Computed values

Mg3Rh3Ga (space group Cmmm) by DFT (r2SCAN) -> R(450 nm) 49 %, R(550 nm) 52 %, R(633 nm) 54 %, R(650 nm) 54 %
Ta4GeP (space group P4/mcc) by DFT (r2SCAN) -> R(450 nm) 51 %, R(550 nm) 51 %, R(633 nm) 52 %, R(650 nm) 52 %
Tl2Ra3O5Cl2 (space group I4/mmm) by DFT (r2SCAN) -> R(450 nm) 15 %, R(550 nm) 14 %, R(633 nm) 13 %, R(650 nm) 13 %
Sr2Ni4InGe3 (space group P-4m2) by DFT (r2SCAN) -> R(450 nm) 42 %, R(550 nm) 55 %, R(633 nm) 62 %, R(650 nm) 63 %
PdPtZn (space group Cm) by DFT (r2SCAN) -> R(450 nm) 57 %, R(550 nm) 62 %, R(633 nm) 63 %, R(650 nm) 64 %
Y3Te2Se (space group I4/mmm) by r2SCAN+rVV10 -> R(450 nm) 14 %, R(550 nm) 32 %, R(633 nm) 60 %, R(650 nm) 63 %
Ba2CaIn2Bi4 (space group C2/m) by r2SCAN+rVV10 -> R(450 nm) 48 %, R(550 nm) 43 %, R(633 nm) 43 %, R(650 nm) 43 %
Mg2Zr2Zn15 (space group R-3m) by DFT (r2SCAN) -> R(450 nm) 61 %, R(550 nm) 58 %, R(633 nm) 57 %, R(650 nm) 57 %
RhIrAl4 (space group C2/m) by DFT (r2SCAN) -> R(450 nm) 45 %, R(550 nm) 44 %, R(633 nm) 43 %, R(650 nm) 42 %
ZrSiSb (space group P4/nmm) by DFT (r2SCAN) -> R(450 nm) 51 %, R(550 nm) 50 %, R(633 nm) 44 %, R(650 nm) 44 %
Zr5Sn3 (space group P6_3/mcm) by DFT (r2SCAN) -> R(450 nm) 45 %, R(550 nm) 52 %, R(633 nm) 53 %, R(650 nm) 53 %
Au2SiBi (space group R-3m) by DFT (r2SCAN) -> R(450 nm) 77 %, R(550 nm) 76 %, R(633 nm) 77 %, R(650 nm) 77 %
BaMg2AuIn (space group I4mm) by DFT (r2SCAN) -> R(450 nm) 65 %, R(550 nm) 61 %, R(633 nm) 62 %, R(650 nm) 61 %
ScHf2Ag (space group Pmma) by DFT (r2SCAN) -> R(450 nm) 52 %, R(550 nm) 54 %, R(633 nm) 54 %, R(650 nm) 54 %
VIr2Pt (space group P4/mmm) by DFT (r2SCAN) -> R(450 nm) 68 %, R(550 nm) 67 %, R(633 nm) 66 %, R(650 nm) 65 %
Y2PdCu4Ga3 (space group P-4m2) by DFT (r2SCAN) -> R(450 nm) 46 %, R(550 nm) 61 %, R(633 nm) 73 %, R(650 nm) 75 %
Ca2Pd4AlGe3 (space group P-4m2) by DFT (r2SCAN) -> R(450 nm) 55 %, R(550 nm) 69 %, R(633 nm) 66 %, R(650 nm) 66 %
LaPdCuSn2 (space group P21/m) by DFT (r2SCAN) -> R(450 nm) 43 %, R(550 nm) 47 %, R(633 nm) 52 %, R(650 nm) 52 %
Ca2Ni3Ga (space group P6_3/mmc) by DFT (r2SCAN) -> R(450 nm) 51 %, R(550 nm) 54 %, R(633 nm) 63 %, R(650 nm) 64 %
B2 LuPd by DFT (r2SCAN) -> R(450 nm) 32 %, R(550 nm) 55 %, R(633 nm) 75 %, R(650 nm) 76 %
SrZn2Bi2 (space group I4/mmm) by r2SCAN+rVV10 -> R(450 nm) 57 %, R(550 nm) 55 %, R(633 nm) 51 %, R(650 nm) 51 %
ScAu3 (space group I4/mmm) by DFT (r2SCAN) -> R(450 nm) 41 %, R(550 nm) 41 %, R(633 nm) 51 %, R(650 nm) 53 %
Sr2Zn4GaSi3 (space group P-4m2) by DFT (r2SCAN) -> R(450 nm) 53 %, R(550 nm) 46 %, R(633 nm) 45 %, R(650 nm) 45 %
Zr3PtAu2Al3 (space group P-62m) by DFT (r2SCAN) -> R(450 nm) 54 %, R(550 nm) 51 %, R(633 nm) 52 %, R(650 nm) 52 %
Ti3AlB4 (space group Pmmm) by DFT (r2SCAN) -> R(450 nm) 46 %, R(550 nm) 49 %, R(633 nm) 53 %, R(650 nm) 53 %
Li4BaAg2 (space group P4_2/mnm) by DFT (r2SCAN) -> R(450 nm) 55 %, R(550 nm) 74 %, R(633 nm) 79 %, R(650 nm) 79 %
HfNbRu2 (space group P4/mmm) by DFT (r2SCAN) -> R(450 nm) 53 %, R(550 nm) 55 %, R(633 nm) 51 %, R(650 nm) 50 %
SrCu4Ga2 (space group I4/mcm) by DFT (r2SCAN) -> R(450 nm) 45 %, R(550 nm) 45 %, R(633 nm) 61 %, R(650 nm) 66 %
La2CoRu2 (space group Immm) by DFT (r2SCAN) -> R(450 nm) 57 %, R(550 nm) 55 %, R(633 nm) 57 %, R(650 nm) 57 %
Sr2Pt3AgBi4 (space group P-4m2) by r2SCAN+rVV10 -> R(450 nm) 43 %, R(550 nm) 40 %, R(633 nm) 48 %, R(650 nm) 51 %
Sr2PdAgP2 (space group P-6m2) by DFT (r2SCAN) -> R(450 nm) 38 %, R(550 nm) 31 %, R(633 nm) 25 %, R(650 nm) 24 %
LaCuGe (space group P6_3/mmc) by DFT (r2SCAN) -> R(450 nm) 40 %, R(550 nm) 41 %, R(633 nm) 45 %, R(650 nm) 46 %